First-principles data

IrBi₂ in P2₁/c was studied in DFT (r2SCAN), where its enthalpy of formation equals -0.06 eV/atom.

Within hybrid DFT (HSE06), Sr2CdWO6 in P21/c is found to have a calculated band gap of 4.69 eV.